When Y3PdZn2 in P4/mmm is calculated with HSE06, the elastic constant C33 is 101.8 GPa, the elastic constant C44 is 36.86 GPa, the Poisson's ratio (Hill) is 0.280, the polycrystalline P-wave velocity is 4.332 km s⁻¹, the polycrystalline transverse sound velocity is 2.396 km s⁻¹ and the Debye temperature Θ_D from the average sound velocity is 281.3 K.

When thallous arsenate in #173 is calculated with r2SCAN, the highest zone-center phonon frequency of the computed cell is 797.5 1/cm.

When BaSrCdAs2 in Cmc21 is calculated with r2SCAN+D3(BJ)-ATM, the minimum optical phonon frequency ω_min at the Γ point (imaginary modes negative) is 62.28 1/cm.

We ran r2SCAN+SOC on Rh₂PtSn in #123 and found that its formation enthalpy is -0.32 eV atom⁻¹.

We ran r2SCAN on In₃GaAl₂Sb₆ in #25 (remark: without LO-TO splitting) and found that its top zone-centre optical mode is 306 1/cm.

When Y3Sc2Al2N7 in R-3m is calculated with optB88-vdW (remark: doubtful: it includes the strain energy of another functional's geometry), the formation enthalpy is -1.74 eV atom⁻¹.

We ran BEEF-vdW on Mg₂Cd₂STe₃ in #8 ((001) biaxial strain, ε = -2.4%) and found that its energy difference ΔE with respect to the unstrained lattice is 6.258 meV/atom and its average of the two in-plane principal stresses (tension taken as positive) is -1.212 GPa.

We ran PBEsol on SnHg₄Se₅ in #82 (remark: doubtful) and found that its average high-frequency dielectric constant is 14.42 and its mean long-wavelength refractive index is 3.797.

When Ru2GeGa in P4/mmm is calculated with PBEsol, the elastic constant C13 is 153.7 GPa, the elastic constant C33 is 378.4 GPa, the elastic constant C44 is 65.66 GPa, the polarization-averaged intraband plasma energy is 7.025 eV, the bare in-plane plasma frequency ω_p,ab is 7.094 eV and the unscreened plasma frequency along c is 6.883 eV.

We ran PBEsol on InGa₂AlSb₄ in #12 and found that its V/N is 24.3 Å³/atom.

We ran HSE06 on V₄FeMo₃ in #69 and found that its average DOS within approximately ±0.2 eV of the Fermi level is 0.481 states/eV per atom, its Hill shear modulus is 100.6 GPa, its aggregate Young's modulus Y (VRH) is 265.9 GPa, its Poisson's ratio (Hill) is 0.322, its polycrystalline P-wave velocity is 6.748 km s⁻¹ and its polycrystalline transverse sound velocity is 3.456 km s⁻¹.

We ran r2SCAN on WIr2Ga in P4/mmm and found that its basal-plane ρλ is 11.79 10⁻¹⁶ Ω m² and its (ρλ)_c is 11.20 10⁻¹⁶ Ω m².

When Al₂SSe₂ in #109 is calculated with r2SCAN+D3(BJ), the m_h* (harmonic average over directions) is 0.532 m_0 and the relative energy vs. the Imm2 polymorph is 46.74 meV/atom.

We ran r2SCAN on K₄Sr₄AsPBi₂ in #107 and found that its m_e* is 0.22 m_0.

We ran HISS on Ti₂W₂GeSi in #99 and found that its average DOS within approximately ±0.2 eV of the Fermi level is 0.461 states/eV per atom.

We ran evGW0@PBEsol on NaBrF₂ in #194 (pressure: 4 GPa) and found that its theoretical direct gap E_g,dir is 5.132 eV.

We ran PBEsol on ScLa in #129 and found that its (ρλ)_c is 29.24 10⁻¹⁶ Ω m².

When AgIn2AlF6 in Fm-3m is calculated with HSE06, the V/N is 15.8 Å³/atom.

When Mg2YCo2 in I4/mmm is calculated with r2SCAN+SOC, the net spin moment is 0.52 μ_B/atom.

When GaAl₅P₅As in #8 is calculated with PBEsol, the formation enthalpy is -0.52 eV atom⁻¹.

We ran PET-MAD-S 1.6+D3(BJ) (machine-learned potential) on RbClF₂ in #12 (remark: without LO-TO splitting) and found that its top zone-centre optical mode is 460 1/cm.

We ran PBEsol+DMFT on TaTiSi in #63 and found that its theoretical bandgap is 0.00 eV.

We ran r2SCAN+D3(BJ)+SOC on AlB2-type HfB2 in P6/mmm and found that its average DOS within approximately ±0.2 eV of the Fermi level is 0.090 states/eV per atom.

We ran rSCAN on Ba₂Sr₂Ag in #123 (in the Ba₂Sr₂Cu lattice) and found that its average DOS within approximately ±0.2 eV of the Fermi level is 0.944 states/eV per atom.